Simulation summary

According to hybrid DFT (HSE06), N_O in rutile germanium oxide [P42/mnm] (charge 0, spin 1/2, about C2v symmetry, nucleus: Ge with 6 O at 1.88 to 1.91 Å, 4.35 Å from the atom with the most spin) (remark: the isotropic part lacks core polarization) has a principal ⁷³Ge hyperfine value (smallest in size) of 1.16 MHz, a principal ⁷³Ge hyperfine value (middle in size) of 1.17 MHz and a principal ⁷³Ge hyperfine value (largest in size) of 1.26 MHz.
At the hybrid DFT (HSE06) level, the P_Si–V_Si center in zinc-blende Si0.5Ge0.5 (an ordered alloy, charge 0, spin 1/2, about C1 symmetry, nucleus: Ge with 3 Si at 2.42 to 2.50 Å, 3.64 Å from the atom with the most spin) (remark: the ground state is unsure; the isotropic part lacks core polarization) shows a principal ⁷³Ge hyperfine value (smallest in size) of -31.4 MHz, a principal ⁷³Ge hyperfine value (middle in size) of -32.2 MHz and a principal ⁷³Ge hyperfine value (largest in size) of -40.0 MHz.
According to hybrid DFT (HSE06), a vacancy of Ge next to a vacancy of Ge in diamond-cubic Ge [Fd-3m] (at the measured lattice, charge -2, spin 1, about C2h symmetry, nucleus: Ge with 4 Ge at 2.45 to 2.46 Å, 6.19 Å from the atom with the most spin, mean of 4 alike) (remark: the ground state is unsure; probably depends on the cell's size; the isotropic part lacks core polarization) has a principal ⁷³Ge hyperfine value (smallest in size) of -5.14 MHz, a principal ⁷³Ge hyperfine value (middle in size) of -5.25 MHz and a principal ⁷³Ge hyperfine value (largest in size) of -6.67 MHz.